Computed values

* CsO [Cmce]: r2SCAN+rVV10 calculated largest energy gap near the Fermi level 2.228 eV, calculated HOMO-LUMO energy gap ΔE_HL 2.228 eV
* WRh3 [P63/mmc], Ca substituting for W, 1 in 6: OFR2 average DOS within approximately ±0.4 eV of the Fermi level 0.701 states/eV per atom
* CoPd3Zr2Si4 [C222]: r2SCAN meta-GGA average volume per atom 15.3 Å3/atom
* BaSbAs [P3m1], (11-20) surface, 12.0 Å film: rev-vdW-DF2 E_vac − E_F 3.27 eV